Computed values

At the r²SCAN level, LuIrB2 (space group Pnma) shows an average volume per atom of 12.0 Å3/atom. According to r2SCAN+rVV10, barium zinc antimonide (Ba₂Zn₂Sb₃) (space group I4/mmm, No. 139) has an average volume per atom of 30.2 Å3/atom. At the r²SCAN level, lutetium bismuth gold oxide (LuBi₂AuO₄) (space group P4/mmm, No. 123) shows an average volume per atom of 16.4 Å3/atom. At the r²SCAN level, Heusler Pd₂TiIn shows an average volume per atom of 16.4 Å3/atom.